r2SCAN-D4/SMD//B3LYP-D4 gives Si-H scission by NH$_2$O⁻ (aq., Si(OSiH$_3$)$_3$-H cluster for native Si oxide) (associative pathway, 3 additional explicit waters, etchant concentration 1 mol/L) (remark: this method missed its lab check; in ωB97M-V/SMD it lies below a neighboring minimum, so is no barrier from that side) a ΔG‡(TS1) vs. separated reactants (Si–O formation, 25 °C) of 27.9 kJ mol⁻¹.
transition-state theory on HSE06-D3(BJ)//r2SCAN+rVV10 with a ωB97M-V cluster correction gives the etch step (*N)2(*NH)HfF + H2O(g) → (*N)2HfF(OH)···*NH2 (H2O adding across the Hf-N back bond (to *NH); Hf in place of the reacting Si atom; the site also has a dative bond to *NH) on NH$_2$/NH-terminated β-Si$_3$N$_4$(0001) (6.0 NH$_2$/nm², 6.0 NH/nm²) (A$_{cell}$ = 1.50 nm²) (remark: r2SCAN+rVV10 missed its lab check on barriers) a common logarithm of the rate in s⁻¹ per empty site for crossing the barrier from the gas at 1 Torr and 25 °C of 3.9, a common logarithm of the rate in s⁻¹ per empty site for crossing the barrier from the gas at 1 Torr and 250 °C of 2.8, a common logarithm of the rate in s⁻¹ per empty site for crossing the barrier from the gas at 1 Torr and 600 °C of 2.4, a log10 k (k in s⁻¹, reaction from the adsorbed state, 25 °C) of 4.4, a log10 k (k in s⁻¹, reaction from the adsorbed state, 250 °C) of 8.1 and a log10 k (k in s⁻¹, reaction from the adsorbed state, 600 °C) of 10.2.
optB88-vdW//rev-vdW-DF2 gives the reaction 19/6 NiAl(s) + NiCl2(g) → 5/6 Ni5Al3(s) + 2/3 AlCl3(s) (remark: this method missed its lab check, putting depositions too far uphill) a reaction energy without zero-point or thermal corrections of -4.05 eV, a Gibbs reaction energy at 200 °C, all gases at 1 bar each of -2.97 eV, a Gibbs reaction energy at 300 °C, all gases at 1 bar each of -2.76 eV and a Gibbs reaction energy at 400 °C, all gases at 1 bar each of -2.55 eV.
r2SCAN+rVV10 predicts that a shorted MIM capacitor with a wurtzite Al$_{0.86}$Sc$_{0.14}$N(0001) dielectric and Pt(111) electrodes (sharp-interface monodomain model, 8 cation planes, ordered supercell with zigzag minority-cation chains, Pt (fcc, Fm-3m) strained to the film's in-plane cell) (remark: not checked against measurements) has a lower principal value of the electrode's lattice-mismatch strain when fitted to the film (positive if stretched) of 0.3 % and a max. principal electrode strain for lattice matching to the film (tensile > 0) of 0.6 %.
ωB97M-V//PBE0-D3(BJ) gives the gas-phase reaction AlHI2 → AlHI + I (remark: not checked against measurements) a bond dissociation enthalpy (BDE) at 298 K of 332.2 kJ mol⁻¹, a reaction Gibbs free energy at 298 K and 1 bar of 293 kJ mol⁻¹, a reaction Gibbs free energy at 500 K and 1 bar of 265 kJ mol⁻¹ and a reaction Gibbs free energy at 700 K and 1 bar of 237 kJ mol⁻¹.
ωB97M-V//ωB97X-D3(BJ) gives the loss of Cl⁻ from GeCl$_2$ on gas-phase electron attachment to leave neutral GeCl (remark: not checked against measurements) a thermodynamic threshold energy at 0 K of 0.48 eV.
LAK on r2SCAN geometries predicts that an O atom (bonded to 2 Ga and 1 Zn; 3.28 Å from the defect) at interstitial H (charge +1; as a hydroxyl; nearest metals Ga at 2.3 Å, Zn at 2.5 Å, Zn at 2.7 Å, In at 2.8 Å and In at 3.5 Å) in melt-quenched amorphous InGaZnO$_4$ (quench rate 270 K/ps) (remark: such values missed their lab check; a learned potential made the glass; includes a lasting rearrangement of the glass) has a ¹⁷O NMR quadrupolar coupling parameter C_Q of 5.63 MHz.
rev-vdW-DF2 on r2SCAN+rVV10 geometries predicts that one HF molecule in a-SiO$_2$ (at the bottleneck of one simulation cell, within a ring of 7 Si and 7 O, centered 2.22 Å from the nearest atom of the unperturbed glass, shortest contact H···O 1.51 Å) (remark: not checked against measurements; a learned potential made the glass; one of the path's saddles is unconfirmed, so the barrier may be too low) has a gas permeation barrier, taken as the maximum insertion energy along the easiest path through the glass with respect to the free gas of 0.17 eV and a diffusion barrier (highest point on the lowest-barrier path through the glass, relative to the lowest-energy site) of 0.63 eV.